Simulation summary

| crystal | system | functional | result |
|---|---|---|---|
| gaseous SiF3(NiPr2)⁺ | doublet, cation of: (diisopropylamino)trifluorosilane | ωB97X-D3(BJ) | Si partial atomic charge (Hirshfeld) 0.69 e; Hirshfeld (stockholder) charge of each F atom -0.14 e; Hirshfeld charge on the diisopropylamido ligand 0.72 e; Hirshfeld spin population ρ$_{spin}$(Si) 0.04; Hirshfeld spin population per F atom 0.01; Hirshfeld spin population on the diisopropylamido ligand 0.94 |
| gaseous SiOBr2 | name: dibromooxosilicon | ωB97X-D3(BJ) | Si partial atomic charge (Hirshfeld) 0.47 e; O partial atomic charge (Hirshfeld) -0.45 e; Hirshfeld (stockholder) charge of each Br atom -0.01 e |